Q: What does harmonic transition-state theory on rev-vdW-DF2 give for chd* → cyclo[CH2CHCHCHCHCH]* + H* over ruthenium (0001) precovered with 2.9 CH2CHCH2 adsorbates per nm² (1.02 nm² cell, chd: 1,3-cyclohexadiene) (remark: this method missed its lab check on clean surfaces' barriers; any barrier to entering the layer is left out; may be too fast, as any rise to the separated fragments isn't counted)?
A: The log10 of the reactive uptake coefficient at 300 °C, excluding site blocking by the layer is 0.0.

Task: estimate the HSE06 at r2SCAN's lattice result for Ti on Si's site next to interstitial C in 4H-SiC (P63mc) (4H polytype, charge -1, Cs symmetry, local vibrational mode: the 2nd highest of 3, an asymmetric Si-C-Ti stretch) (remark: may lie within the host's longitudinal optical band).
Answer: vibrational frequency in the harmonic approximation 1006 cm-1